Simulation summary

* As dangling bond (back-bonded to two Ga and one In) with added Cl near the Al₂O₃/In₀.₅Ga₀.₅As(110) interface, 1.0-Å depth in In₀.₅Ga₀.₅As relative to interface 2, where the lower (110) face of In₀.₅Ga₀.₅As meets Al₂O₃: HSE06 (remark: one site in one model; the passivant doesn't stay bonded at the defect; the defect moves or rebonds away from this site; this method missed its lab check) isotropic part of the 75As hyperfine tensor at the atom with the largest spin, charge state -1 -13.1 MHz